amorphous phase of InGaZnO<sub>4</sub> (270 K/ps quench), In atom (neighbours O at 2.02, 2.08, 2.10, 2.27 and 2.35 Å; nearest metal In at 3.28 Å; 6.81 Å from the defect) at an O vacancy holding one H (charge 0; as H on metal; the missing O was bonded to 2 In and 1 Zn; nearest metals In at 1.8 Å, In at 2.0 Å, In at 2.6 Å, Ga at 3.2 Å and Ga at 3.3 Å) | LAK on r2SCAN geometries (remark: not checked against measurements; a learned potential made the glass; the isotropic part lacks core polarization; this form is never the stable one in HSE06) | isotropic ¹¹⁵In hyperfine coupling 43.6 MHz | principal ¹¹⁵In hyperfine value (smallest in size) 42.0 MHz | principal ¹¹⁵In hyperfine value (middle in size) 42.2 MHz | principal ¹¹⁵In hyperfine value (largest in size) 46.6 MHz